Simulation summary

LC-ωPBE-D3(BJ)/SMD//B3LYP-D4 run on reaction of the OH⁻ anion with YCl2(H2O)–OY(OH)2(H2O) (model compound for Y2O3) that cleaves the Y–O linkage in water, 3 additional explicit water molecules, 1 M etchant, hydrolysis (remark: this method missed its lab check; includes the metal's uptake of water; the metal may hold too few waters; forms with a further bridge, which can be much lower, were left out) finished: Gibbs energy of the reactant complex relative to the separated reactants (25 °C) = -81.3 kJ/mol, Gibbs energy of the product complex relative to the separated reactants (25 °C) = -30.8 kJ/mol
ωB97M-V/SMD//B3LYP-D4 run on the aqueous oxidation of the Si-H bond of Si(NH2)3-H (a cluster model of hydrogen-rich nitride or polysilazane) by H2O2, 3 further explicit waters, etchant at 1 mol/L, multistep oxidation (remark: this method missed its lab check) finished: Gibbs energy of the reactant complex relative to the separated reactants (25 °C) = 15.0 kJ/mol, Gibbs energy of the first intermediate relative to the separated reactants (adduct, 25 °C) = -13.0 kJ/mol, Gibbs energy of the second transition state relative to the separated reactants (H transfer, 25 °C) = 7.8 kJ/mol, Gibbs energy of the second intermediate relative to the separated reactants (adduct, 25 °C) = 1.1 kJ/mol, Gibbs energy of the third transition state relative to the separated reactants (Si-O forms, 25 °C) = 52.8 kJ/mol, Gibbs energy of the third intermediate relative to the separated reactants (adduct, 25 °C) = 52.6 kJ/mol
ωB97M-V/C-PCM//B3LYP-D4 run on Si–O bond-breaking reaction of Si(SiH3)3-OH (a cluster representing silicon) with H3PO4 in water, 1 M etchant, +3 explicit H2O, direct reaction, no adduct formed (remark: this method missed its lab check) finished: Gibbs energy of the reactant complex relative to the separated reactants (25 °C) = 20.3 kJ/mol, Gibbs energy of the transition state relative to the separated reactants (Si-O forms, Si-O breaks and H transfer, 25 °C) = 62.6 kJ/mol, Gibbs energy of the product complex relative to the separated reactants (25 °C) = 5.6 kJ/mol
DLPNO-CCSD(T)/CBS//B3LYP-D4 plus ωB97M-V/SMD solvation run on oxidation of the Si–H bond in the silicon cluster model Si(SiH3)2(OH)–H by HO2⁻ in aqueous solution, 3 extra explicit H2O, [etchant] = 1 M, multistep oxidation pathway (remark: this method missed its lab check) finished: Gibbs energy of the reactant complex relative to the separated reactants (25 °C) = -14.4 kJ/mol, Gibbs energy of the first transition state relative to the separated reactants (Si-O forms, 25 °C) = 18.7 kJ/mol, Gibbs energy of the intermediate relative to the separated reactants (adduct, 25 °C) = 5.0 kJ/mol, Gibbs energy of the second transition state relative to the separated reactants (H-O forms, Si-H breaks, O-O breaks and H transfer, 25 °C) = 37.8 kJ/mol, Gibbs energy of the product complex relative to the separated reactants (25 °C) = -457.6 kJ/mol
PBE0-D3(BJ)/SMD//B3LYP-D4 run on aqueous cleavage of the Ti-N bond of Ti(OH)3-NHTi(OH)3 (a cluster model of the oxidised surface of a nitride of Ti) by water (helped by NH3), 3 additional explicit water molecules, 1 M etchant, hydrolysis (remark: this method missed its lab check; includes the metal's uptake of water; the metal may hold too few waters; forms with a further bridge, which can be much lower, were left out) finished: Gibbs energy of the reactant complex relative to the separated reactants (25 °C) = -41.5 kJ/mol, Gibbs energy of the transition state relative to the separated reactants (Ti-N breaks, 25 °C) = -12.9 kJ/mol, Gibbs energy of the product complex relative to the separated reactants (25 °C) = -95.6 kJ/mol
r2SCAN-D4/SMD//B3LYP-D4 run on the aqueous cleavage of the Ge-O bond of Ge(OH)3-OGeH3 (a cluster model of GeO2) by HF with H3O⁺, 3 further explicit waters, etchant at 1 mol/L, its parts already together, associative path (remark: this method missed its lab check) finished: Gibbs energy of the reactant complex relative to the separated reactants (25 °C) = 15.6 kJ/mol, Gibbs energy of the first transition state relative to the separated reactants (Ge-F forms and 2 H transfers, 25 °C) = 31.0 kJ/mol, Gibbs energy of the first intermediate relative to the separated reactants (adduct, 25 °C) = 4.5 kJ/mol, Gibbs energy of the second transition state relative to the separated reactants (2 H transfers, 25 °C) = 8.2 kJ/mol, Gibbs energy of the second intermediate relative to the separated reactants (adduct, 25 °C) = 0.3 kJ/mol, Gibbs energy of the third transition state relative to the separated reactants (Ge-O breaks, 25 °C) = 25.7 kJ/mol
r2SCAN-D4/SMD//B3LYP-D4 run on the aqueous cleavage of the Zn-O bond of Zn(OH)(H2O)2-OGa(OH)2(H2O) (a cluster model of an oxide of In, Ga, Zn or Sn, such as IGZO or ITO) by OH⁻, 3 further explicit waters, etchant at 1 mol/L, hydrolysis (remark: this method missed its lab check; includes the metal's uptake of water; the metal may hold too few waters; forms with a further bridge, which can be much lower, were left out) finished: Gibbs energy of the reactant complex relative to the separated reactants (25 °C) = -36.4 kJ/mol, Gibbs energy of the transition state relative to the separated reactants (Zn-O breaks, 25 °C) = -9.6 kJ/mol, Gibbs energy of the product complex relative to the separated reactants (25 °C) = -28.8 kJ/mol
LC-ωPBE-D3(BJ)/SMD//B3LYP-D4 run on the aqueous cleavage of the Si-N bond of Si(NHSiH3)3-NH2 (a cluster model of silicon nitride) by NH2O⁻, 3 further explicit waters, etchant at 1 mol/L, associative path (remark: this method missed its lab check) finished: Gibbs energy of the reactant complex relative to the separated reactants (25 °C) = 22.0 kJ/mol, Gibbs energy of the first transition state relative to the separated reactants (Si-O forms, 25 °C) = 63.5 kJ/mol, Gibbs energy of the first intermediate relative to the separated reactants (adduct, 25 °C) = 46.6 kJ/mol, Gibbs energy of the second transition state relative to the separated reactants (H transfer, 25 °C) = 48.3 kJ/mol, Gibbs energy of the second intermediate relative to the separated reactants (adduct, 25 °C) = 40.6 kJ/mol, Gibbs energy of the third transition state relative to the separated reactants (Si-O forms, 25 °C) = 70.2 kJ/mol
r2SCAN-D4/SMD//B3LYP-D4 run on aqueous HF + H3O⁺ etch step on an oxidized Zr nitride surface (cluster ZrF3-NHZr(OH)3, Zr-N bond broken), microsolvated by 3 additional H2O, c(preassociated etchant) = 1 mol/L, entering ligand first adds to the metal center (remark: this method missed its lab check; includes the metal's uptake of water; the metal may hold too few waters; forms with a further bridge, which can be much lower, were left out) finished: Gibbs energy of the reactant complex relative to the separated reactants (25 °C) = -189.4 kJ/mol, Gibbs energy of the first transition state relative to the separated reactants (Zr-F forms, 25 °C) = -162.7 kJ/mol, Gibbs energy of the intermediate relative to the separated reactants (with the bond whole and a new group other than water on the metal, 25 °C) = -224.7 kJ/mol, Gibbs energy of the second transition state relative to the separated reactants (Zr-N breaks and H transfer, 25 °C) = -163.9 kJ/mol, Gibbs energy of the product complex relative to the separated reactants (25 °C) = -264.4 kJ/mol
r2SCAN-D4/SMD//B3LYP-D4 run on Si–N bond cleavage by aqueous HF2⁻ in the silicon nitride cluster model Si(OH)2F-NHSiH3, 1 M etchant, 3 more waters treated explicitly, associative channel (remark: this method missed its lab check) finished: Gibbs energy of the reactant complex relative to the separated reactants (25 °C) = -0.9 kJ/mol, Gibbs energy of the first transition state relative to the separated reactants (Si-F forms and H transfer, 25 °C) = 25.1 kJ/mol, Gibbs energy of the first intermediate relative to the separated reactants (adduct, 25 °C) = -2.7 kJ/mol, Gibbs energy of the second transition state relative to the separated reactants (2 H transfers, 25 °C) = 11.7 kJ/mol, Gibbs energy of the second intermediate relative to the separated reactants (adduct, 25 °C) = -15.4 kJ/mol, Gibbs energy of the third transition state relative to the separated reactants (Si-N breaks, 25 °C) = -14.5 kJ/mol
ωB97M-V/C-PCM//B3LYP-D4 run on aqueous-phase Si–N bond cleavage by H2O in the silicon nitride model cluster Si(NHSiH3)F2-NHSiH3, neat H₂O, associative path, 3 added explicit H₂O (remark: this method missed its lab check) finished: Gibbs energy of the reactant complex relative to the separated reactants (25 °C) = 20.0 kJ/mol, Gibbs energy of the first transition state relative to the separated reactants (Si-O forms, 25 °C) = 41.8 kJ/mol, Gibbs energy of the first intermediate relative to the separated reactants (adduct, 25 °C) = 25.8 kJ/mol, Gibbs energy of the second intermediate relative to the separated reactants (adduct, 25 °C) = 44.0 kJ/mol, Gibbs energy of the third intermediate relative to the separated reactants (adduct, 25 °C) = 0.9 kJ/mol, Gibbs energy of the fourth transition state relative to the separated reactants (Si-N breaks, 25 °C) = 12.6 kJ/mol
r2SCAN-D4/SMD//B3LYP-D4 run on reaction of the OH⁻ anion with Si(OH)3–OSi(OH)3 (model compound for SiO2) that cleaves the Si–O linkage in water, 1 M etchant, 4 more waters treated explicitly, associative channel (remark: this method missed its lab check) finished: Gibbs energy of the reactant complex relative to the separated reactants (25 °C) = -44.4 kJ/mol, Gibbs energy of the first transition state relative to the separated reactants (Si-O forms and 2 H transfers, 25 °C) = 16.4 kJ/mol, Gibbs energy of the intermediate relative to the separated reactants (adduct, 25 °C) = -2.6 kJ/mol, Gibbs energy of the second transition state relative to the separated reactants (Si-O breaks, 25 °C) = 16.4 kJ/mol, Gibbs energy of the product complex relative to the separated reactants (25 °C) = -25.7 kJ/mol
LC-ωPBE-D3(BJ)/SMD//B3LYP-D4 run on Si–Si bond breaking by HF attack on Si(OH)3-SiH3 in water (cluster model for Si), 1 M etchant, 6 more waters treated explicitly, associative channel (remark: this method missed its lab check) finished: Gibbs energy of the reactant complex relative to the separated reactants (25 °C) = 19.8 kJ/mol, Gibbs energy of the first transition state relative to the separated reactants (Si-F forms, 25 °C) = 61.9 kJ/mol, Gibbs energy of the intermediate relative to the separated reactants (adduct, 25 °C) = 55.0 kJ/mol, Gibbs energy of the second transition state relative to the separated reactants (Si-Si breaks and H transfer, 25 °C) = 93.1 kJ/mol, Gibbs energy of the product complex relative to the separated reactants (25 °C) = -97.8 kJ/mol
ωB97M-V/SMD//B3LYP-D4 run on Ge–Ge oxidation in Ge(GeH3)(OH)2–GeH3 (Ge cluster model) by CH3CO3H(aq), 3 extra explicit H2O, [etchant] = 1 M, multistep oxidation pathway (remark: this method missed its lab check) finished: Gibbs energy of the reactant complex relative to the separated reactants (25 °C) = 14.5 kJ/mol, Gibbs energy of the first transition state relative to the separated reactants (Ge-O forms and 2 H transfers, 25 °C) = 74.9 kJ/mol, Gibbs energy of the intermediate relative to the separated reactants (adduct, 25 °C) = 68.2 kJ/mol, Gibbs energy of the second transition state relative to the separated reactants (Ge-O forms, Ge-Ge breaks and O-O breaks, 25 °C) = 116.1 kJ/mol, Gibbs energy of the product complex relative to the separated reactants (25 °C) = -368.6 kJ/mol
PBE0-D3(BJ)/SMD//B3LYP-D4 run on the aqueous cleavage of the Si-O bond of Si(NH2)(OH)2-OSiH3 (a cluster model of silicon oxynitride) by F⁻, 3 further explicit waters, etchant at 1 mol/L, associative path (remark: this method missed its lab check) finished: Gibbs energy of the reactant complex relative to the separated reactants (25 °C) = 10.7 kJ/mol, Gibbs energy of the first transition state relative to the separated reactants (Si-F forms, 25 °C) = 39.6 kJ/mol, Gibbs energy of the intermediate relative to the separated reactants (adduct, 25 °C) = 28.7 kJ/mol, Gibbs energy of the second transition state relative to the separated reactants (Si-O breaks, 25 °C) = 60.6 kJ/mol, Gibbs energy of the product complex relative to the separated reactants (25 °C) = 9.6 kJ/mol
ωB97M-V/SMD//B3LYP-D4 run on the aqueous oxidation of the Ge-Ge bond of GeH2(GeH3)-GeH3 (a cluster model of germanium) by H2O2 with H3O⁺, 3 further explicit waters, etchant at 1 mol/L, its parts already together, one-step oxidation (remark: this method missed its lab check) finished: Gibbs energy of the reactant complex relative to the separated reactants (25 °C) = 19.2 kJ/mol, Gibbs energy of the product complex relative to the separated reactants (25 °C) = -343.9 kJ/mol
PBE0-D3(BJ)/SMD//B3LYP-D4 run on the aqueous cleavage of the Si-Si bond of SiH-Si under the dimer of a nine-atom cage cut from Si(100) and capped with H (a cluster model of silicon) by water, 3 further explicit waters, in pure water, direct path with no adduct (remark: this method missed its lab check) finished: Gibbs energy of the reactant complex relative to the separated reactants (25 °C) = 22.2 kJ/mol, Gibbs energy of the first transition state relative to the separated reactants (Si-O forms, Si-Si breaks and 2 H transfers, 25 °C) = 127.3 kJ/mol, Gibbs energy of the intermediate relative to the separated reactants (with the bond broken and a new group on the center, 25 °C) = 104.7 kJ/mol, Gibbs energy of the second transition state relative to the separated reactants (2 H transfers, 25 °C) = 101.4 kJ/mol, Gibbs energy of the product complex relative to the separated reactants (25 °C) = -16.5 kJ/mol
PBE0-D3(BJ)/SMD//B3LYP-D4 run on F⁻-assisted hydrolysis of the Ge–Si bond in GeH2(SiH3)-SiH3 (SiGe cluster model) in aqueous solution, 1 M etchant, +3 explicit H2O, direct reaction, no adduct formed (remark: this method missed its lab check) finished: Gibbs energy of the reactant complex relative to the separated reactants (25 °C) = 20.9 kJ/mol, Gibbs energy of the intermediate relative to the separated reactants (with the bond broken and a new group on the center, 25 °C) = 165.0 kJ/mol, Gibbs energy of the product complex relative to the separated reactants (25 °C) = 50.8 kJ/mol
ωB97M-V/C-PCM//B3LYP-D4 run on Si-N cleavage reaction in the SiN_x wet etch by aqueous H3PO4 (model cluster Si(NH2)F2-N(SiH3)2), 1 M etchant, 3 more waters treated explicitly, associative channel (remark: this method missed its lab check) finished: Gibbs energy of the reactant complex relative to the separated reactants (25 °C) = 36.9 kJ/mol, Gibbs energy of the first transition state relative to the separated reactants (Si-O forms and H transfer, 25 °C) = 40.4 kJ/mol, Gibbs energy of the first intermediate relative to the separated reactants (adduct, 25 °C) = 32.2 kJ/mol, Gibbs energy of the second intermediate relative to the separated reactants (adduct, 25 °C) = -16.1 kJ/mol, Gibbs energy of the third transition state relative to the separated reactants (Si-O forms, 25 °C) = -10.5 kJ/mol, Gibbs energy of the third intermediate relative to the separated reactants (adduct, 25 °C) = -20.9 kJ/mol
PBE0-D3(BJ)/SMD//B3LYP-D4 run on zinc–oxygen bond breaking in Zn(OH)(H2O)2–OZn(OH)(H2O)2 on reaction with HCl in water (cluster model of an oxide of indium, gallium, zinc or tin, for example IGZO or ITO), microsolvated by 3 additional H2O, c(preassociated etchant) = 1 mol/L, entering ligand first adds to the metal center (remark: this method missed its lab check; includes the metal's uptake of water; the metal may hold too few waters; forms with a further bridge, which can be much lower, were left out) finished: Gibbs energy of the reactant complex relative to the separated reactants (25 °C) = -69.0 kJ/mol, Gibbs energy of the first transition state relative to the separated reactants (Zn-Cl forms and Zn-O breaks, 25 °C) = -54.3 kJ/mol, Gibbs energy of the intermediate relative to the separated reactants (with the bond whole and a new group other than water on the metal, 25 °C) = -94.0 kJ/mol, Gibbs energy of the second transition state relative to the separated reactants (Zn-O forms and Zn-O breaks, 25 °C) = -47.3 kJ/mol, Gibbs energy of the product complex relative to the separated reactants (25 °C) = -78.4 kJ/mol
r2SCAN-D4/SMD//B3LYP-D4 run on cleavage of the Sn–O bond in the tin-oxo resist model cluster Sn(OH)3-OSn(OH)2CH3 by aqueous HF, 1 M etchant, 3 more waters treated explicitly, bond from the metal to the incoming group forms first (remark: this method missed its lab check; includes the metal's uptake of water; the metal may hold too few waters; forms with a further bridge, which can be much lower, were left out) finished: Gibbs energy of the reactant complex relative to the separated reactants (25 °C) = -31.0 kJ/mol, Gibbs energy of the first transition state relative to the separated reactants (Sn-F forms, 25 °C) = -14.2 kJ/mol, Gibbs energy of the first intermediate relative to the separated reactants (with the bond whole and a new group other than water on the metal, 25 °C) = -76.8 kJ/mol, Gibbs energy of the second transition state relative to the separated reactants (H transfer, 25 °C) = -50.5 kJ/mol, Gibbs energy of the second intermediate relative to the separated reactants (with the bond whole and a new group other than water on the metal, 25 °C) = -84.7 kJ/mol, Gibbs energy of the product complex relative to the separated reactants (25 °C) = -45.8 kJ/mol
LC-ωPBE-D3(BJ)/SMD//B3LYP-D4 run on the aqueous cleavage of the Si-O bond of Si(CH3)3-OSi(CH3)2(OSi(CH3)3) by acid hydrolysis with H3O⁺, 3 further explicit waters, etchant at 1 mol/L, direct path with no adduct (remark: this method missed its lab check; probably too high, as the hydronium must stay beside the bond) finished: Gibbs energy of the reactant complex relative to the separated reactants (25 °C) = 22.7 kJ/mol, Gibbs energy of the transition state relative to the separated reactants (Si-O forms and Si-O breaks, 25 °C) = 89.0 kJ/mol, Gibbs energy of the product complex relative to the separated reactants (25 °C) = 35.3 kJ/mol
r2SCAN-D4/SMD//B3LYP-D4 run on hydrolytic cleavage of the silicon–nitrogen bond of the SiCN model compound Si(CH3)2(NH2)-NHSiH3 by H3O⁺ in aqueous acid, 1 M etchant, 3 more waters treated explicitly, associative channel (remark: this method missed its lab check) finished: Gibbs energy of the reactant complex relative to the separated reactants (25 °C) = -25.3 kJ/mol, Gibbs energy of the first transition state relative to the separated reactants (Si-O forms and 2 H transfers, 25 °C) = 10.0 kJ/mol, Gibbs energy of the first intermediate relative to the separated reactants (adduct, 25 °C) = 3.9 kJ/mol, Gibbs energy of the second transition state relative to the separated reactants (H transfer, 25 °C) = 5.3 kJ/mol, Gibbs energy of the second intermediate relative to the separated reactants (adduct, 25 °C) = -42.2 kJ/mol, Gibbs energy of the third transition state relative to the separated reactants (Si-N breaks, 25 °C) = -31.2 kJ/mol
DLPNO-CCSD(T)/CBS//B3LYP-D4 plus ωB97M-V/SMD solvation run on Si(SiH3)3-Br + OH⁻ (Si-Br cleavage in water, cluster model of halogen-etched Si), 1 M etchant, +3 explicit H2O, direct reaction, no adduct formed (remark: this method missed its lab check) finished: Gibbs energy of the reactant complex relative to the separated reactants (25 °C) = 47.8 kJ/mol, Gibbs energy of the product complex relative to the separated reactants (25 °C) = -84.2 kJ/mol